compound, space group, system, functional, result
V₂TaC₂, "Immm, orthorhombic", -, vdW-DF3-opt2, DOS near EF (about ±0.2 eV) 0.502 states/eV per atom
Zr2S, P63/mmc, -0.75% uniaxial strain along [0001], r2SCAN+SOC, DOS near EF (about ±0.2 eV) 0.373 states/eV per atom; strain-induced change in total energy 0.744 meV per atom; stress along the uniaxial loading direction (positive for tension) -1.680 GPa